DFT results

ωB97M-V//r²SCAN+rVV10 gives adsorbed CO2 on clean InP(110) (coverage 0.68 × 10¹⁴ cm⁻², molecular state) (remark: the same calculation in r2SCAN+rVV10 missed its lab check) an adsorption energy E_ads (negative = exothermic) of -0.42 eV.